Calculated properties

KMgPCl6 (space group P312) / PET-MAD-S 1.6 (machine-learned potential) / ΔEf: -1.48 eV atom⁻¹
CuTiB (space group Cmcm, #63) / hybrid DFT (HSE06) / electronic DOS in a window of about ±0.2 eV centered on the Fermi energy: 0.261 states/eV per atom
GaSF (space group P3m1, #156) / HSE06+D3 / volume per atom: 19.6 Å³ per atom
Ga2Al3P2Sb3 (space group R3m), at 1.5 GPa / r2SCAN+SOC / volume per atom: 24.9 Å³ per atom
Pb4SSe2Te (space group P4mm, #99) / PET-MAD-S 1.6 (machine-learned potential) / volume per atom: 30.7 Å³ per atom
IrC2 (space group Immm, #71) / DFT-PBEsol / electronic DOS in a window of about ±0.4 eV centered on the Fermi energy: 0.349 states/eV per atom / maximum phonon frequency at Γ (simulation cell): 1495 1/cm
arsenic trioxide (space group P31c, #159) / DFT-PBEsol / total (electronic + ionic) dielectric constant: 9.8 [experiment: As2O3 (senarmontite type, Fd-3m): static permittivity = 3.3]
Ca4AuCu (space group I422), +1% biaxial strain in the (001) plane / hybrid DFT (HSE06) / volume per atom: 30.4 Å³ per atom
InCu2 (space group R3m, #160) / LDA (VWN) (remark: doubtful) / electronic DOS in a window of about ±0.2 eV centered on the Fermi energy: 0.346 states/eV per atom / average vF: 8.767 10⁵ m/s
ordered Ni5Si0.5Ge0.5 (space group P-1, #2) / WC (remark: doubtful: it includes the strain energy of another functional's geometry) / ΔEf: -0.23 eV atom⁻¹
Li2RbSeCl (space group I4mm, #107) / PET-OMAD-S (machine-learned potential) / Hill-averaged shear modulus GH: 10.40 GPa / E_Hill: 26.29 GPa / C11: 50.02 GPa / C12: 0.48 GPa / C13: 7.75 GPa / C33: 35.68 GPa
Ni5Mn (space group Cmmm, #65), +3.38% [100]/[010] shear strain / DFT (r2SCAN) / magnetization M: 1.17 Bohr magnetons per atom